compound  symmetry  system  theory  remark  potential energy over the perfect crystal's (at the trajectory's highest frame) [eV]
Sb2Te3  -  Sb primary knock-on atom (PKA), tetradymite structure, PKA bonded to 6 Te, 140-atom supercell at 0 K, r2SCAN+rVV10 lattice, recoil along [-0.84 1 -0.16 -0.28], 14° from the nearest bond direction, impact parameter 0.8 Å with the Te atom 3.1 Å ahead, single trajectory at 10.9 eV recoil energy  PBEsol on r2SCAN geometries  not checked against measurements  6.45
HfO2  -  O primary knock-on atom (PKA), monoclinic baddeleyite, a < b < c, β = 99°, PKA coordinated by 3 Hf, 192-atom supercell at 0 K, recoil direction about 3° from [001] and 69° from the direction to a bonded neighbor, impact parameter 1.0 Å to the O atom 2.6 Å ahead, single trajectory at a PKA energy of 24.8 eV  RPBE on r2SCAN geometries  not checked against measurements; may be off, as a trajectory didn't conserve energy well  19.16
GaSb  F-43m, #216  Ga primary knock-on atom (PKA), 4-fold coordinated by Sb, 144 atoms in the cell, 0 K, knock-on direction ≈3° from [111] and 3° from an outward bond vector, Sb atom 2.6 Å ahead and 0.1 Å off that line, one run with recoil energy 14.3 eV  HSE06 on r2SCAN geometries  not checked against measurements; the pseudopotentials are a few % off in the closest collision  13.26
BN  F-43m  recoiling B atom, bonded to 4 N, 184-atom cell at 0 K, kicked along [-1 1 0.2], 43° from pointing at a bonded neighbour, on a line that passes 0.3 Å from the B atom 2.5 Å ahead, one trajectory after a recoil of 117 eV  HSE06 on r2SCAN geometries  not checked against measurements  86.85